First-principles data

## rutile (TiO$_{2}$), vacancy on the O sublattice (V$_{\mathrm{O}}$), charge +1, spin 1/2, about Cs symmetry, nucleus: Ti with 6 O at 1.91 to 1.99 Å, 3.51 Å from the atom with the most spin
r2SCAN on HSE06 geometries results
remark: hardly checked against measurements for such a metal; the defect's images may have set the spin's place; its structure isn't quite that of the measured centre; the orbital term is left out, and may be large; in a test radical the isotropic part was over 25% off the all-electron value
axial component of the ⁴⁷Ti hyperfine tensor, (A∥ − a$_{iso}$)/2: -0.50 MHz

## monoclinic ordered Hf$_{0.5}$Zr$_{0.5}$O$_{2}$ (space group Pc), Ti substitutional on Hf (Ti$_{\mathrm{Hf}}$), polar orthorhombic phase, Hf and Zr in alternate (001) planes, charge +2, spin 1, about C1 symmetry, nucleus: Ti with 7 O at 1.90 to 2.21 Å, part of the defect, 2.21 Å from the atom with the most spin
HSE06 hybrid DFT results
remark: transition-metal guests' couplings missed their lab check; a lower, rearranged state exists; the orbital term is left out, and may be large
axial component of the ⁴⁷Ti hyperfine tensor, (A∥ − a$_{iso}$)/2: 0.11 MHz

## monoclinic HfO$_{2}$, Ti substitutional on Hf (Ti$_{\mathrm{Hf}}$), charge +1, spin 1/2, about C1 symmetry, nucleus: Ti with 7 O at 1.88 to 2.24 Å, part of the defect, 2.07 Å from the atom with the most spin
r2SCAN on HSE06 geometries results
remark: transition-metal guests' couplings missed their lab check; the orbital term is left out, and may be large; in a test radical the isotropic part was over 25% off the all-electron value
axial component of the ⁴⁷Ti hyperfine tensor, (A∥ − a$_{iso}$)/2: -0.26 MHz